Li2(BF4)F [I41/amd] by the RPA on formation and cohesion (on r2SCAN's orbitals) → RPA atomization energy per atom 4.62 eV/atom, RPA formation energy -3.11 eV/atom